First-principles data

Q: What does transition-state theory on optB88-vdW//r2SCAN+rVV10 give for tris(cyclopentadienyl)lanthanum adsorbed on amorphous SiO2 with 4.1×10¹⁴ OH/cm² (1.45 nm² cell) (remark: not checked against measurements; one patch of a glass that a learned potential made; the slab has a lower form)?
A: The Ea(molecular desorption, 250 °C) in the Arrhenius rate law is 1.64 eV, the log10 of the rate constant for non-dissociative desorption in s⁻¹ at 150 °C is -1.6, the log10 of the rate constant for non-dissociative desorption in s⁻¹ at 250 °C is 2.2, the log10 of the rate constant for non-dissociative desorption in s⁻¹ at 350 °C is 4.7 and the log10 of the rate constant for non-dissociative desorption in s⁻¹ at 450 °C is 6.5.

Task: estimate the transition-state theory on r2SCAN+rVV10 result for butanethiol adsorbed on Ru(0001), with a quarter layer of O in hcp hollows (2×2) (1.01 nm² cell) (remark: not checked against measurements).
Answer: Ea(molecular desorption, 250 °C) in the Arrhenius rate law 1.80 eV, log10 A (s⁻¹), molecular desorption, 250 °C 18.1, log10 of the rate constant for non-dissociative desorption in s⁻¹ at 150 °C -3.4, log10 of the rate constant for non-dissociative desorption in s⁻¹ at 250 °C 0.7, log10 of the rate constant for non-dissociative desorption in s⁻¹ at 350 °C 3.5 and log10 of the rate constant for non-dissociative desorption in s⁻¹ at 450 °C 5.5

Task: estimate the transition-state theory on rev-vdW-DF2//r2SCAN+rVV10 result for tricarbonyl(trimethylenemethane)ruthenium adsorbed on a full inhibitor layer of acetylacetone (enol) (bound by Hacac → C5H7O2* + ½ H2; 2.7 per nm²), less one molecule per cell, on bare W(110) (1.48 nm² cell) (remark: not checked against measurements; with estimated vibrations).
Answer: Ea(molecular desorption, 250 °C) in the Arrhenius rate law 4.50 eV, log10 of the rate constant for non-dissociative desorption in s⁻¹ at 150 °C -33.4, log10 of the rate constant for non-dissociative desorption in s⁻¹ at 250 °C -23.1 and log10 of the rate constant for non-dissociative desorption in s⁻¹ at 350 °C -16.1

Q: What does transition-state theory on rev-vdW-DF2//r2SCAN+rVV10 give for bis(ethylcyclopentadienyl)ruthenium adsorbed on a full inhibitor layer of CF3COOH (bound by CF3COOH + NH2* → C2O2F3* + NH3; 3.4 per nm²), less one molecule per cell, on amorphous Si3N4 with 4.3 NH2 and 4.3 NH per nm² (1.16 nm² cell) (remark: not checked against measurements; one patch of a glass that a learned potential made; the slab has a lower form; with estimated vibrations)?
A: The Ea(molecular desorption, 250 °C) in the Arrhenius rate law is 0.63 eV, the log10 of the rate constant for non-dissociative desorption in s⁻¹ at 150 °C is 10.7 and the log10 of the rate constant for non-dissociative desorption in s⁻¹ at 250 °C is 12.2.

Q: What does transition-state theory on r2SCAN+rVV10 give for Mo(CO)6 adsorbed on a full inhibitor layer of trimethoxy(propyl)silane (bound by Si(nPr)(OMe)3 → SiC5H13O2* + CH2O* + ½ H2; 2.0 per nm²) on bare Mo(110) (1.54 nm² cell) (remark: not checked against measurements; with estimated vibrations)?
A: The Ea(molecular desorption, 250 °C) in the Arrhenius rate law is 0.45 eV, the log10 A (s⁻¹), molecular desorption, 250 °C is 16.4, the log10 of the rate constant for non-dissociative desorption in s⁻¹ at 150 °C is 11.1, the log10 of the rate constant for non-dissociative desorption in s⁻¹ at 250 °C is 12.1 and the log10 of the rate constant for non-dissociative desorption in s⁻¹ at 350 °C is 12.8.

Task: estimate the transition-state theory on optB88-vdW//r2SCAN+rVV10 result for MoCl5 adsorbed on a full inhibitor layer of acetylacetone (enol) (bound by Hacac + OH* → C5H7O2* + H2O; 3.6 per nm²), less one molecule per cell, on amorphous Al2O3 with 7.2×10¹⁴ OH/cm² (1.11 nm² cell) (remark: not checked against measurements; a better pose may have been missed; one patch of a glass that a learned potential made; the adsorbed precursor has a lower state, perhaps behind a barrier; the slab has a lower form; with estimated vibrations).
Answer: Ea(molecular desorption, 400 °C) in the Arrhenius rate law 0.77 eV, log10 of the rate constant for non-dissociative desorption in s⁻¹ at 250 °C 9.0, log10 of the rate constant for non-dissociative desorption in s⁻¹ at 400 °C 10.7 and log10 of the rate constant for non-dissociative desorption in s⁻¹ at 550 °C 11.8

Q: What does transition-state theory on HSE06-D3(BJ)//r2SCAN+rVV10 give for tetrakis(dimethylamido)hafnium adsorbed on native oxide of molybdenum, modeled as amorphous MoO3 with 4.1 OH per nm² (1.46 nm² cell) (remark: not checked against measurements; an electron probably moves on adsorption; one patch of a glass that a learned potential made)?
A: The Ea(molecular desorption, 250 °C) in the Arrhenius rate law is 2.03 eV, the log10 of the rate constant for non-dissociative desorption in s⁻¹ at 150 °C is -3.8, the log10 of the rate constant for non-dissociative desorption in s⁻¹ at 250 °C is 0.8, the log10 of the rate constant for non-dissociative desorption in s⁻¹ at 350 °C is 4.0 and the log10 of the rate constant for non-dissociative desorption in s⁻¹ at 450 °C is 6.2.

Task: estimate the transition-state theory on ωB97M-V//r2SCAN+rVV10 result for H2O adsorbed on a full inhibitor layer of benzenethiol (bound by PhSH + OH* → C6H5S* + H2O; 4.2 per nm²) on amorphous HfO2 with 6.7 OH per nm² (1.19 nm² cell) (remark: r2SCAN+rVV10 missed its lab check on layers' densities and losses; one patch of a glass that a learned potential made).
Answer: Ea(molecular desorption, 250 °C) in the Arrhenius rate law 1.04 eV, log10 of the rate constant for non-dissociative desorption in s⁻¹ at 150 °C 4.2, log10 of the rate constant for non-dissociative desorption in s⁻¹ at 250 °C 6.5, log10 of the rate constant for non-dissociative desorption in s⁻¹ at 350 °C 8.1 and log10 of the rate constant for non-dissociative desorption in s⁻¹ at 450 °C 9.3